inward diffusion of F at the Al/Ni-terminated NiAl(110) surface, 1.4 F atoms/nm², from its most stable site up to 2.15 Å deep to that 2.15 to 4.3 Å deep; rev-vdW-DF2 (remark: not checked against measurements); overall barrier (without zero-point energy): 0.40 eV; zero-point correction to the barrier: -0.01 eV; rate prefactor (300 °C): 3.9e+12 s⁻¹
hydroxylated (010) surface of β-Ga$_2$O$_3$ with terminal and bridging OH densities of 5.8 and 5.8 nm⁻², respectively, reaction OH* + CF3COOH → O2CCF3* + H2O (surface group's replacement), A = 1.37 nm² per surface cell; RPBE//r2SCAN+rVV10 (remark: not checked against measurements; no saddle was found; the barrier from the intact adsorbed state is unknown); overall barrier (largest rise from any state to a later one, desorption included): 0.12 eV
inward diffusion of H at the Al-terminated γ-TiAl(110) surface, indices of the four-atom cell, 1.5 H atoms/nm², from its most stable site on the surface to that up to 2.15 Å deep; rev-vdW-DF2 (remark: not checked against measurements); overall barrier (without zero-point energy): 0.94 eV; zero-point correction to the barrier: 0.02 eV; rate prefactor (300 °C): 8.7e+12 s⁻¹
H out-diffusion at the Nb(110) surface, 1.6 hydrogen atoms per square nanometer, reaching the best surface site from the best buried site no deeper than 2.15 Å; rev-vdW-DF2; overall barrier (without zero-point energy): 0.21 eV; zero-point correction to the barrier: -0.06 eV; rate prefactor (300 °C): 1.1e+13 s⁻¹